Simulation summary

Q: What does DD-PBE0 on HSE06 geometries give for the complex formed by a substitutional S dopant and C at an interstitial site in c-Si (charge +1, spin 1/2, about Cs symmetry, nucleus: Si with 1 S at 2.26 Å and 3 Si at 2.32 to 2.38 Å, 3.25 Å from the atom with the most spin, mean of 2 alike)?
A: The net unpaired spin inside the atomic Voronoi polyhedron is 0.028 electrons.